[SCAN] rhombohedral LiAuH2 in R-3m, [0001] axis strained by +3%, remaining dimensions unchanged: calculated electronic band gap = 0.56 eV
[vdW-DF-cx] trigonal SrMg2As2 in P-3m1, [0001] axis strained uniaxially by +3%: calculated electronic band gap = 1.39 eV
[DD-r2SCANH] orthorhombic Ba2TaNO3 in Cmcm: calculated electronic band gap = 2.54 eV
[hybrid DFT (HSE06)] CaLa2Ga3 in P4/mmm, +1.2% uniaxial strain along [001]: calculated electronic band gap = 0.00 eV